{"compound": "F_O in low-density a-InGaZnO₄ (5.53 g/cm³)", "system": "mean across sites", "method": "r2SCAN", "remark": "a learned potential made the glass; not checked against measurements; some of its traps are shallow in r2SCAN, and may ionise in a larger cell", "(1+/1−) CTL below the CBM [eV]": -0.71}